A sheet of NiSnO2Cl2 [Pmm2] (2 layers) was studied in rev-vdW-DF2, where its largest spin moment on one atom equals 1.527 μB.
Within r2SCAN, AlB5O [C2/m] is found to have a volume of 9 Å³/atom.
chalcopyrite CdSiAs<sub>2</sub> [I-42d] was studied in r2SCAN, where its bulk modulus equals 69 GPa.
Within PBE+D3(BJ), a substitutional bromine impurity at the sulfur site (site 1 of 4) in orthorhombic TaMo<sub>3</sub>S<sub>8</sub> [Pmm2] (substitution level 1/16) (remark: doubtful) is found to have a density of states within about 0.4 eV of the Fermi level of 0.141 states/eV per atom.
ZrNbC2 [R-3m] was studied in PBEsol, where its lattice constant a equals 3.214 Å, its lattice constant c equals 15.82 Å, its density equals 7.326 g/cm³, its mean distance to the nearest neighbour equals 2.259 Å and its shortest distance between two atoms equals 2.240 Å.
Within LDA, Ge4SeS3 [R3m] is found to have a mean electron mass of 0.33 m_e.
The (001) facet of rocksalt ScBi [Fm-3m] (12.0 Å thick film) was studied in PBEsol, where its surface energy equals 0.6 J/m2.
Within PBEsol, neutral interstitial copper in orthorhombic CdHg<sub>2</sub>ZnS<sub>4</sub> [Amm2] (32 atoms/cell) is found to have a largest shift of a host atom of 1.008 Å.
Within LDA, the (100) facet of epsilon-Cu<sub>3</sub>Sn [Pmmn] (4.3 Å thick film) (remark: doubtful: it includes the strain energy of another functional's geometry) is found to have a surface energy of 1.3 J/m2.
rhombohedral Al<sub>2</sub>NP [R-3m] was studied in SCAN, where its density of states within about 0.4 eV of the Fermi level equals 0.168 states/eV per atom.
The (100) facet of D022 VAl<sub>3</sub> (7.5 Å thick film) was studied in PBE, where its work function equals 4.4 eV.
A sheet of Al2TeSe [R3m] (3 layers) was studied in PBE+D3(BJ), where its mean distance to the nearest neighbour equals 2.548 Å, its height between the outermost atoms equals 21.58 Å and its mean spacing of the layers equals 8.282 Å.